Computed values

According to DFT (r2SCAN), BaPt$_{9}$Sc$_{2}$ (space group R$\bar{3}$m, #166) has a 5d-projected local density of states at the Fermi level per eV per barium atom of 0.47, a 3d-projected local density of states at the Fermi level per eV per scandium atom of 0.74 and a 5d-projected local density of states at the Fermi level per eV per platinum atom of 0.58.
According to DFT (r2SCAN), half-Heusler TiCoSb (space group F-43m) has a theoretical bandgap energy of 1.20 eV.
At the DFT (r2SCAN) level, Mn$_{4}$Sb$_{3}$ (space group C2/m, #12) shows a closest Mn–Sb contact distance of 2.74 angstrom.
According to DFT (r2SCAN), GeHfLa (space group I4/mmm, #139) has a theoretical bandgap energy of 0.00 eV.
According to r2SCAN+U, FeLa$_{3}$LiO$_{8}$Sr (space group Amm2, #38) has a zz component of the Li electric-field-gradient tensor in its principal axis system of 0.08 ×10²¹ V/m², a lithium electric field gradient (EFG) asymmetry parameter of 0.36, an absolute value of the nuclear quadrupole coupling constant of lithium of 0.077 MHz, a position of the highest-frequency peak in the lithium NQR spectrum of 0.039 MHz, a zz component of the Sr electric-field-gradient tensor in its principal axis system of -3.44 ×10²¹ V/m² and a strontium electric field gradient (EFG) asymmetry parameter of 0.20.
According to hybrid DFT (HSE06), Eu$_{5}$O$_{12}$Ru$_{2}$ (space group C2/m, #12) has a theoretical min. direct gap of 2.10 eV.
According to r2SCAN+rVV10, C$_{4}$H$_{4}$Li$_{2}$O$_{6}$ (space group P2$_{1}$/c, #14) has an effective hole mass along a direction tilted 10° from the normal to the b–c plane of 4.7 mₑ, a hole effective mass along [010] of 8.3 mₑ and a hole mass 10° off the c-axis of 17 mₑ.
At the DFT (r2SCAN) level, GdS (space group Fm$\bar{3}$m, #225) shows a 11 component of the elastic stiffness tensor in Voigt notation of 235 GPa, a 12 component of the elastic stiffness tensor in Voigt notation of 24.0 GPa and a 44 component of the elastic stiffness tensor in Voigt notation of 26.3 GPa.
At the r2SCAN+rVV10 level, CoNSr$_{2}$ (space group P4/mmm, #123) shows a closest Co–N contact distance of 1.78 angstrom and a closest Sr–N contact distance of 2.65 angstrom.
At the r2SCAN+rVV10 level, As$_{2}$InK$_{2}$Sr (space group Pmc2$_{1}$, #26) shows an ε$_{2}$^inter(0.5 eV) of 2.1, an ε$_{2}$^inter(0.75 eV) of 2.5, an ε$_{2}$^inter(1 eV) of 2.9, an ε$_{2}$^inter(1.25 eV) of 5.7, an ε$_{2}$^inter(1.5 eV) of 3.6 and an ε$_{2}$^inter(2 eV) of 4.4.
According to DFT (r2SCAN), C$_{5}$Zr$_{8}$ (space group P4$_{3}$32, #212) has a bulk modulus B$_{0}$ of 152 GPa.
According to r2SCAN+rVV10, Bi3InSe6 (space group R3m) has an average Bi Bader charge of 1.10 e, an average In Bader charge of 1.20 e and an average Se Bader charge of -0.75 e.
According to r2SCAN+rVV10, inverse perovskite La$_{3}$NSn has an average La Bader charge of 1.28 e, an average Sn Bader charge of -1.98 e and an average N Bader charge of -1.86 e.
According to DFT (r2SCAN), PdPrSn (space group P$\bar{6}$2m, #189) has an ε$_{2}$^inter(3 eV) of 20 and an ε$_{2}$^inter(5 eV) of 7.7.
At the hybrid DFT (HSE06) level, Br$_{6}$CdKTl (space group P312, #149) shows a theoretical bandgap energy of 2.61 eV.
According to DFT (r2SCAN), CoGa2S4 (space group I-42m) has an average spin moment per Co atom including induced moments of 3 μB.
According to DFT (r2SCAN), Mg$_{2}$PdSn$_{2}$ (space group C2/m, #12) has an average volume per atom of 22.1 Å^3/atom.
According to DFT (r2SCAN), hexagonal H$_{3}$O$_{3}$Y has an average Y Bader charge of 2.31 e, an average O Bader charge of -1.32 e and an average H Bader charge of 0.55 e.
At the r2SCAN+U level, BaCo(SeO4)2 (space group R-3) shows a 15 component of the elastic stiffness tensor in Voigt notation of -1.0 GPa.
According to DFT (r2SCAN), AlRhU (space group P$\bar{6}$2m, #189) has an average U Bader charge of 1.29 e, an average Rh Bader charge of -2.43 e and an average Al Bader charge of 1.14 e.
At the DFT (r2SCAN) level, SrLaCuOsO6 (space group P1) shows a theoretical bandgap energy of 0.62 eV.
According to GW (G0W0 from r2SCAN), HoLiS$_{2}$ (space group R$\bar{3}$m, #166) (remark: 4f levels left out) has a theoretical bandgap energy of 3.62 eV.
At the DFT (r2SCAN) level, As$_{4}$FeNi (space group P2/m, #10) shows a formation enthalpy of -0.22 eV/atom.
At the r2SCAN shifted to the HSE06 gap level, Li2ErTmS4 (space group P2/m) (remark: 4f levels left out) shows a direct absorption edge (α = 1 μm⁻¹) of 4.00 eV, a theoretical absorption onset energy minus bandgap of 1.06 eV, a direct absorption edge (α = 10 μm⁻¹) of 4.05 eV, an α at 589 nm (direct transitions only) of 0.00 per μm and a η$_{max}$ of an ideal 0.5 μm thick solar cell (direct transitions only) of 0.0 %.
At the DFT (r2SCAN) level, Pd15Sn4Te (space group P4/mmm) shows an ε$_{2}$^inter(0.5 eV) of 40, an ε$_{2}$^inter(0.75 eV) of 42, an ε$_{2}$^inter(1 eV) of 53, an ε$_{2}$^inter(1.25 eV) of 51, an ε$_{2}$^inter(1.5 eV) of 42 and an ε$_{2}$^inter(2 eV) of 33.
According to DFT (r2SCAN), Y2Ni3RhGa4 (space group P-4m2) has a volume-normalised absorption cross-section of a small spherical particle in water over 400–700 nm of 22 μm²/μm³ and a volume-normalised absorption cross-section of a small spherical particle in water over 700–1350 nm of 5.5 μm²/μm³.
At the DFT (r2SCAN) level, CuFe$_{2}$Pd$_{5}$ (space group I4/mmm, #139) shows a 3d-projected local density of states at the Fermi level per eV per iron atom of 0.26, a 4d-projected local density of states at the Fermi level per eV per palladium atom of 0.31 and a 3d-projected local density of states at the Fermi level per eV per copper atom of 0.070.
According to DFT (r2SCAN), YMgPt2Ge2 (space group P-3m1) has a wavelength of the dip in R(λ) of 490 nm and a R at the reflectance dip of 35 %.
According to r2SCAN+U, CF$_{5}$FeO$_{3}$Sr$_{2}$ (space group P2$_{1}$/c, #14) has a bulk modulus B$_{0}$ of 60 GPa.
According to DFT (r2SCAN), fluorite-type H$_{2}$Ho has an avg. Im ε$_{inter}$ for λ from 800 to 2500 nm of 0.00.
At the r2SCAN+U level, CsIn2PuCl6 (space group C2) shows a mean atoms-in-molecules (AIM) basin volume for Cs of 39.9 Å3, a mean atoms-in-molecules (AIM) basin volume for In of 37.4 Å3, a mean atoms-in-molecules (AIM) basin volume for Pu of 20.7 Å3 and a mean atoms-in-molecules (AIM) basin volume for Cl of 35.2 Å3.
At the DFT (r2SCAN) level, Ta5Ru6Sb (space group Immm) shows a real part of the dielectric constant at a wavelength of 633 nm of 16 and an imaginary permittivity ε″ at 633 nm of 28.